Calculated properties

O atom adsorbed on the clean Cu(100) surface, coverage 0.99 per nm² by r²SCAN+rVV10 → net Bader charge of the adsorbate -1.08 e, Δφ upon adsorption 0.08 eV, absolute Hirshfeld spin moment of the adsorbate 0.00 Bohr magnetons
Si(110) with adsorbed H covering the rest of the surface, band of the Si-H stretch of SiH bonded to three Si (one mode per cell) at the reacting site after the step NH3(g) → NH2* + H* (at two bonded surface atoms (bare Si and bare Si)), 1.3 nm² cell by r²SCAN+rVV10 (remark: the product may have lower forms) → bond length averaged over the stretching bonds 1.495 angstrom, bond-parallel Cartesian force constant k_∥ between the two bonded atoms 15.8 eV/Å²